Q: What does DFT-r2SCAN give for GaAl₂ intermetallic in Fddd?
A: The Ga 4s electron count per atom (filled states) is 1.2, the occupied Ga 4s band center relative to the Fermi level is -5.74 eV, the Ga 4p electron count per atom (filled states) is 2.1, the occupied Ga 4p band center relative to the Fermi level is -4.32 eV, the Al 3p electron count per atom (filled states) is 1.9 and the occupied Al 3p band center relative to the Fermi level is -4.65 eV.